Computed values

Crystal & Space group & Case & Functional & Remark & Result & experimental value \\
\hline
Zr$_2$Ta$_5$ & I4/mmm & - & DFT (PBEsol) & - & computed energy gap 0.00 eV & - \\
Sc4Sb3Se & Cmmm & - & LAK & doubtful: it includes the strain energy of another functional's geometry & enthalpy of formation -1.08 eV/atom & - \\
Ag6AlSn3 & Cm & - & TM & - & computed energy gap 0.00 eV & - \\
Ni$_5$Co$_4$Cu$_3$ & Pmm2 & at a pressure of 15 GPa & DFT (PBEsol) & - & net magnetic moment μ 0.76 μ_B/atom & - \\
15R-SiC & R3m & -1.6% uniaxial strain along [1-100] & r2SCAN meta-GGA & - & cell parameter a 3.043 angstrom; unit-cell parameter c 37.80 angstrom; D$_{calc}$ 3.262 g cm⁻³; mean nearest-neighbor separation 1.868 angstrom; shortest center-to-vertex distance in the C coordination polyhedron 1.867 angstrom; longest C bond length in the first coordination shell 1.892 angstrom & unstrained SiC (15R, R3m): a = 3.079, c = 37.78 Å, density 3.21 g/cm³ \\
Ti$_2$WTaC$_4$ & C2/m & - & DFT (PBEsol) & - & enthalpy of formation -0.69 eV/atom & - \\
PtCs$_2$Te$_2$ & Immm & - & DFT (PBEsol) & - & D$_{calc}$ 6.434 g cm⁻³; mean nearest-neighbor separation 3.089 angstrom; cell parameter a 4.037 angstrom; cell parameter along the b axis 8.214 angstrom; unit-cell parameter c 11.15 angstrom; avg. NN distance at the Pt site (4 neighbors) 2.644 angstrom & - \\
Ni$_3$CoPd$_2$Ru$_2$Mn$_4$ & I4mm & - & r2SCAN meta-GGA & - & net magnetic moment μ 1.76 μ_B/atom & - \\
C$_3$H$_5$N$_9$ & P-1 & - & r2SCAN+D3(BJ) & doubtful & harmonic mean of the directional hole effective masses 5.390 m_e & - \\
WMo6 & C2/m & -0.8% biaxial strain in the (001) plane & EAM (force field) & - & cell volume per atom 15.6 A^3/atom & - \\
ZnCr$_2$N & P6$_3$/mmc & - & PET-OMat-S (machine-learned potential) & doubtful: it relaxed to a cell whose proportions differ from the given one's by over 8% & bulk elastic modulus 129 GPa & - \\
NiCoHf$_2$Si$_2$Ge$_2$ & Pm & ordered, space group Pm, 50% unlike pairs & DFT (PBEsol) & - & DOS near E$_F$ (about ±0.4 eV) 0.385 states/eV per atom; energy per atom referenced to the Pm-ordered phase with 75% unlike pairs 2.506 meV per atom & - \\